GeSi4C5 (I-4m2), neutral carbon self-interstitial, supercell size: 50 atoms by GGA-PBE → largest displacement of a host atom 0.653 Å
Sr2H3I (P-3m1), neutral iodine vacancy defect, 24-atom supercell, elemental reference states by GGA-PBE → defect formation energy 3.50 eV
Mg3Cu2As2Te (P4/mmm), neutral tellurium vacancy defect, supercell size: 32 atoms by GGA-PBEsol → average outward breathing displacement of the defect's nearest neighbours -0.235 Å, largest displacement of a host atom 0.411 Å
(110)-oriented c-Si surface, hydrogen-terminated film, 11.6 Å thick by GGA-PBE → surface energy γ relative to the bulk crystal and gas-phase H2 0.143 J/m²